DFT results

We ran r2SCAN molecular dynamics on the recoil ejection of Mo from the surface of (100) surface of molybdenum, initially bare, with 10.1 fluorine atoms added per square nanometer (kick along the outward normal to the Mo atom, which has 9 Mo-Mo and 2 Mo-F bonds to the surface and lies 1.43 Å below the highest atom, 0.79 nm² cell at 0 K, one trajectory after a recoil of 9.609 eV) and found that its kinetic energy of the Mo along the normal (at 13.73 fs) is 7.35 eV, its kinetic energy of the Mo along the normal (at 26.35 fs) is 5.18 eV, its kinetic energy of the Mo along the normal (at 43.23 fs) is 4.47 eV, its kinetic energy of the Mo along the normal (at 61.49 fs) is 4.15 eV, its kinetic energy of the Mo along the normal (at 77.41 fs) is 3.64 eV and its kinetic energy of the Mo along the normal (at 97.03 fs) is 2.85 eV.